First-principles data

When Ga substituting for Hg in Cu2HgSnS2Te2 [Fmm2] (1 in 4) is calculated with MACE-MPA-0 (machine-learned potential), the substitution energy is -0.6 eV.